DFT results

With r2SCAN, we obtain for TiNb₄Si₃ [I4/mcm] a density of 6.60 g/cm³, an energy above competing phases of -41 meV/atom, a cohesive energy of 6.35 eV/atom and a states at Fermi level of 0.26 per eV per atom.